DFT results

We ran r²SCAN+U and HSE06 on YFe(AsO4)2 (I-4m2) and found that its vibrational frequency with the highest IR intensity is 748 cm-1, its I_IR of the strongest band is 2923 km/mol, its sum of IR intensities is 9834 km/mol and its frequency of the highest polar LO mode is 970 cm-1.